DFT results

Crystal; System; Functional; Remark; Tilt angle of the tails relative to the surface normal [degrees]
bare β-Ga2O3(010); ordered monolayer of the thiol C6H6S (R-SH → RS* + H*, R = phenyl, H* on a surface anion), 1.46 molecules per nm², 1 per cell; rev-vdW-DF2; "this kind of calculation missed its lab check; such tilts were far too large"; 57
bare Pd(111); ordered monolayer of the carboxylic acid C5H10O2 (R-COOH → RCOO* + ½ H2, R = butyl), 5.09 molecules per nm², 1 per cell; rev-vdW-DF2; "this kind of calculation missed its lab check; r2SCAN+rVV10's magnetism here may be an artefact; such tilts were far too large"; 35
clean Au(111); ordered monolayer of the amine C8H19N (R-NH2 → RNH2*, R = octyl), 4.58 molecules per square nanometre, with 1 in the computational cell; rev-vdW-DF2; "this kind of calculation missed its lab check; such tilts were far too large; without the herringbone reconstruction"; 36
bare Ni(111); ordered monolayer of the phosphonic acid C11H23O3P (R-PO(OH)2 → RPO3H* + ½ H2, R = undec-10-enyl), 4.81 molecules per nm², 1 per cell; rev-vdW-DF2; "this kind of calculation missed its lab check; such tilts were far too large"; 19
bare tetragonal SrTiO3(001), SrO-ended; ordered monolayer of the sulfonic acid C6H6O3S (R-SO3H → RSO3* + H*, R = phenyl, H* on a surface anion), 3.3 molecules per square nanometre, with 1 in the computational cell; rev-vdW-DF2; "this kind of calculation missed its lab check; such tilts were far too large"; 21
bare Cu2O(111); ordered monolayer of the carboxylic acid C8H8O2 (R-COOH → RCOO* + H*, R = benzyl, H* on a surface anion), 3.23 molecules per nm², 1 per cell; rev-vdW-DF2; "this kind of calculation missed its lab check; such tilts were far too large; a non-stoichiometric surface may be more stable; protons moved, so the layer isn't quite the equation's product; includes a rearrangement of the surface"; 55
β-Si3N4(0001) with surface densities of 6.0 nm⁻² for OH and 6.0 nm⁻² for NH; ordered monolayer of the aminosilane C15H35NOSi (O-H* + R-SiMe2(NMe2) → O-SiMe2R* + HNMe2, R = 11-hydroxyundecyl), 2 molecules per square nanometre, with 1 in the computational cell; rev-vdW-DF2; "this kind of calculation missed its lab check; such tilts were far too large"; 67
clean Re(0001); ordered monolayer of the thiol C8H18S (R-SH → RS* + ½ H2, R = octyl), 5.08 molecules per square nanometre, with 1 in the computational cell; rev-vdW-DF2; "this kind of calculation missed its lab check; such tilts were far too large"; 22
clean Ta(110); ordered monolayer of the sulfonic acid C4H10O3S (R-SO3H → RSO3* + ½ H2, R = butyl), 4.35 molecules per square nanometre, with 1 in the computational cell; rev-vdW-DF2; "this kind of calculation missed its lab check; such tilts were far too large"; 43
clean RuAl(110); ordered monolayer of the phosphonic acid C11H23O3P (R-PO(OH)2 → RPO3H* + ½ H2, R = undec-10-enyl), 3.99 molecules per square nanometre, with 1 in the computational cell; rev-vdW-DF2; "this kind of calculation missed its lab check; r2SCAN+rVV10's magnetism here may be an artefact; such tilts were far too large"; 48
bare Rh(111); ordered monolayer of the carboxylic acid C12H24O2 (R-COOH → RCOO* + ½ H2, R = undecyl), 5.36 molecules per nm², 1 per cell; rev-vdW-DF2; "this kind of calculation missed its lab check; such tilts were far too large"; 3
clean Ir(111); ordered monolayer of the thiol C11H24OS (R-SH → RS* + ½ H2, R = 11-hydroxyundecyl), 3.93 molecules per square nanometre, with 1 in the computational cell; rev-vdW-DF2; "this kind of calculation missed its lab check; such tilts were far too large"; 46
uncovered (110) surface of SnO2 with the rutile structure; ordered monolayer of the phosphonic acid C11H23O3P (R-PO(OH)2 → RPO3H* + H*, R = undec-10-enyl, H* on a surface anion), 2.33 molecules per square nanometre, with 1 in the computational cell; rev-vdW-DF2; "this kind of calculation missed its lab check; sensitive to the slab's thickness; such tilts were far too large; protons moved, so the layer isn't quite the equation's product"; 65
clean Nb(110); ordered monolayer of the amine C4H11N (R-NH2 → RNH2*, R = butyl), 4.34 molecules per square nanometre, with 1 in the computational cell; rev-vdW-DF2; "this kind of calculation missed its lab check; such tilts were far too large"; 37
hydroxylated (-111) surface of monoclinic ZrO2, with 4.5 bridging OH per square nanometre; ordered monolayer of the aminosilane C22H49NSi (O-H* + R-SiMe2(NMe2) → O-SiMe2R* + HNMe2, R = octadecyl), 2.25 molecules per square nanometre, with 1 in the computational cell; rev-vdW-DF2; "this kind of calculation missed its lab check; such tilts were far too large; includes a rearrangement of the surface"; 67